Ru diffusion along the coincidence interface of Mo(110) with Ti-terminated TiN(111), matched at 14:13 surface cells, rotated by 0.8°, TiN strained by 0.2% and -2.7%
functional: PBEsol
remark: the same calculation in r2SCAN missed its lab check; an idealized interface
E<sub>m</sub> of the substitutional Ru–Mo vacancy pair along [-111]: 1.30 eV
E<sub>m</sub> of the substitutional Ru–Mo vacancy pair along [1-12]: 1.30 eV

grain-boundary diffusion of Ru in the Σ9 (114)[1-10] symmetric tilt boundary of bcc Mo
functional: r2SCAN
remark: this method missed its lab check
E<sub>m</sub> of the substitutional Ru–Mo vacancy pair along [1-10]: 1.34 eV
E<sub>m</sub> of the substitutional Ru–Mo vacancy pair along [22-1]: 1.80 eV
Ru interstitial(cy) migration barrier along [1-10]: 1.20 eV
Ru interstitial(cy) migration barrier along [22-1]: 2.13 eV